DFT results

* monoclinic cobalt platinum nickel silicide (Co2PtNiSi4) (Pm): GFN1-xTB (tight binding) (remark: doubtful: it relaxed to a cell whose proportions differ from the given one's by over 8%) average volume per atom 13.7 A^3/atom
* orthorhombic hafnium titanium carbide (Hf3TiC4) (Cmmm): DFT-PBEsol average volume per atom 11.7 A^3/atom
* Mg8S7Se (P3m1), +0.5% uniaxial strain along [0001]: DFT-PBEsol average volume per atom 23.0 A^3/atom
* cubic Cs2LiSbI6 (Fm-3m): DFT (LDA) average volume per atom 38.9 A^3/atom